| compound | symmetry | system | functional | result |
|---|---|---|---|---|
| lanthanum nickel silicide (LaNi$_4$Si) | Cmmm | - | r2SCAN meta-GGA | electronic DOS in a window of about ±0.2 eV centered on the Fermi energy 0.586 states/eV per atom |
| iron nickel arsenide (Fe$_2$Ni$_9$As) | P4/mmm | at a pressure of 2.5 GPa | optPBE-vdW | volume 11 Å³ per atom |